We ran r²SCAN on Ba3SnN [No. 74] and found that its maximum magnetic moment on an individual atom is 0.34 μB, its magnetic polarization J is 0.01 T and its spin polarization ratio at the Fermi energy (absolute value) is 39 %.
When Li2Ni3AlO6 [No. 5] is calculated with r2SCAN+U, the maximum magnetic moment on an individual atom is 1.66 μB, the magnetic polarization J is 0.00 T and the energy of the lowest non-ferromagnetic order relative to the ferromagnetic state is -55 meV per magnetic atom.